DFT results

According to EAM (force field), hcp Ag (P63/mmc) (-1.2% biaxial strain in the (0001) plane) has an E_strain of 3.187 meV/atom and a mean in-plane normal stress in the tension-positive convention of -2.557 GPa. According to PBE, cubic CsO4Cl ((111) plane strained biaxially by +3.6%, remaining dimensions unchanged) has an E_strain of 1.976 meV/atom and a mean in-plane normal stress in the tension-positive convention of 0.676 GPa. According to SevenNet-l3i5 (machine-learned potential), Ga8P7As (R3) (-1% biaxial strain in the (0001) plane) has an E_strain of 1.479 meV/atom and a mean in-plane normal stress in the tension-positive convention of -1.227 GPa. At the MACE-MPA-0 (machine-learned potential) level, a two-dimensional structure of Sn3ZrS8 (uniaxial strain of +1.5% in the sheet plane, transverse to the shortest primitive vector, no Poisson relaxation) shows an E_strain of 1.902 meV/atom and a uniaxial stress (tension positive) of 0.992 N/m. At the PET-OMat-S (machine-learned potential) level, trigonal CuAgCl2 (No. 156) ((0001) plane strained biaxially by +2.4%, remaining dimensions unchanged) shows an E_strain of 5.537 meV/atom and a mean in-plane normal stress in the tension-positive convention of 1.508 GPa. According to CHGNet 0.3.0 (machine-learned potential), monoclinic CdBe3O4 (No. 6) (+3% (001) biaxial strain) has an E_strain of 11.84 meV/atom and a mean in-plane normal stress in the tension-positive convention of 6.073 GPa. According to PET-OMAD-S (machine-learned potential), zinc blende ZnS (No. 216) (+1% (001) biaxial strain) has an E_strain of 1.037 meV/atom and a mean in-plane normal stress in the tension-positive convention of 0.871 GPa. At the PBE level, tetragonal ordered Sr0.5Ca0.5FeO3 (No. 123) (-1.5% (100) biaxial strain) (remark: doubtful) shows an E_strain of 3.639 meV/atom. At the SevenNet-l3i5 (machine-learned potential) level, trigonal TiSi3O8 (No. 156) ((10-10) plane strained biaxially by +4.5%, remaining dimensions unchanged) shows an E_strain of 62.41 meV/atom and a mean in-plane normal stress in the tension-positive convention of 10.74 GPa. According to MACE-MPA-0 (machine-learned potential), triclinic ordered Ge0.5Sn0.25Si0.25O2 (No. 1) (-2.25% (001) biaxial strain) has an E_strain of 3.366 meV/atom and a mean in-plane normal stress in the tension-positive convention of -1.323 GPa. At the LDA level, monoclinic GaIn2PAs2 (No. 8) ((001) plane strained biaxially by +2%, remaining dimensions unchanged) shows an E_strain of 9.005 meV/atom and a mean in-plane normal stress in the tension-positive convention of 2.791 GPa. According to PET-OMat-S (machine-learned potential), 4H-germanium (No. 194) (+1% (0001) biaxial strain) has an E_strain of 2.007 meV/atom and a mean in-plane normal stress in the tension-positive convention of 1.313 GPa. According to GFN1-xTB (tight binding), InP (indium phosphide) (-1% strain applied along the [111] axis) has an E_strain of 0.693 meV/atom and a σ (uniaxial, tension positive) of -0.848 GPa. At the MACE-MPA-0 (machine-learned potential) level, tetragonal VTiO4 (No. 113) (+3% (100) biaxial strain) shows an E_strain of 16.85 meV/atom and a mean in-plane normal stress in the tension-positive convention of 8.650 GPa. At the SevenNet-l3i5 (machine-learned potential) level, orthorhombic InSc2N3 (No. 71) (ε = -3.6% along [100], all other strain components zero) shows an E_strain of 18.07 meV/atom and a σ (uniaxial, tension positive) of -13.83 GPa. According to PET-OMat-S (machine-learned potential), monoclinic CuAu2Co (No. 12) (+2.25% [100]/[010] shear strain) has an E_strain of 0.898 meV/atom and a shear stress σs of 0.851 GPa. At the PET-OMat-S (machine-learned potential) level, monoclinic Sn2Ni3Au2 (No. 12) (-0.75% strain applied along the [001] axis) shows an E_strain of 0.306 meV/atom and a σ (uniaxial, tension positive) of -0.760 GPa. At the MEAM (force field) level, TiN (titanium nitride) (+1% (110) biaxial strain) shows an E_strain of 3.362 meV/atom and a mean in-plane normal stress in the tension-positive convention of 5.565 GPa. According to CHGNet 0.3.0 (machine-learned potential), W2MoSi6 (C222) (+1% uniaxial strain along [001], other dimensions held) has an E_strain of 0.925 meV/atom and a σ (uniaxial, tension positive) of 2.226 GPa. According to PET-OMat-S (machine-learned potential), B1 cadmium oxide (+0.8% strain applied along the [110] axis) has an E_strain of 0.303 meV/atom and a σ (uniaxial, tension positive) of 0.901 GPa. At the MACE-MPA-0 (machine-learned potential) level, monoclinic GeC5Si2 (No. 8) (-2% strain applied along the [100] axis) shows an E_strain of 5.646 meV/atom and a σ (uniaxial, tension positive) of -9.411 GPa. According to SevenNet-0 (machine-learned potential), rhombohedral Nb2Zr2HfO10 (No. 166) (-1% (0001) biaxial strain) has an E_strain of 1.690 meV/atom and a mean in-plane normal stress in the tension-positive convention of -2.473 GPa. At the PET-MAD-S 1.6 (machine-learned potential) level, monoclinic Ge9C (No. 8) (+3% (010) biaxial strain) shows an E_strain of 17.99 meV/atom and a mean in-plane normal stress in the tension-positive convention of 4.513 GPa. According to PBE, tetragonal ordered Hf0.5Zr0.5O2 (No. 115) (+2% strain applied along the [110] axis) has an E_strain of 5.460 meV/atom and a σ (uniaxial, tension positive) of 7.971 GPa. At the PET-OMat-S (machine-learned potential) level, Ruddlesden-Popper Fe2Sr3O6 (No. 139) (+2.4% (110) biaxial strain) shows an E_strain of 11.58 meV/atom and a mean in-plane normal stress in the tension-positive convention of 5.139 GPa. At the PET-OMat-S (machine-learned potential) level, rhombohedral Zr3Te2S (No. 155) (+1.6% (0001) biaxial strain) shows an E_strain of 5.262 meV/atom and a mean in-plane normal stress in the tension-positive convention of 2.286 GPa. At the PBEsol+D3(BJ) level, orthorhombic MgNa2Se2 (No. 72) (+2.4% strain applied along the [001] axis) shows an E_strain of 1.437 meV/atom and a σ (uniaxial, tension positive) of 0.851 GPa. At the PBE+D3(BJ) level, a two-dimensional structure of ordered GaSe0.5S0.5 (+4.5% in-plane biaxial strain) shows an E_strain of 33.08 meV/atom and an average in-plane stress (tensile positive) of 3.613 N/m. At the PET-OMat-S+D3(BJ) (machine-learned potential) level, pyrochlore ytterbium titanate (+3% (001) biaxial strain) shows an E_strain of 24.32 meV/atom and a mean in-plane normal stress in the tension-positive convention of 10.98 GPa. At the MACE-MPA-0 (machine-learned potential) level, ZrNbO4 (P4/mmm) (+2.25% shear strain between [110] and [001]) shows an E_strain of 0.685 meV/atom and a shear stress σs of 0.876 GPa. According to SevenNet-0 (machine-learned potential), tetragonal ErNbO4 (erbium niobate) (No. 119) (+1.5% (001) biaxial strain) has an E_strain of 4.718 meV/atom and a mean in-plane normal stress in the tension-positive convention of 3.345 GPa. At the PBEsol level, hexagonal CuCs3O (No. 194) (ε = +1% along [1-100], all other strain components zero) shows an E_strain of -0.019 meV/atom.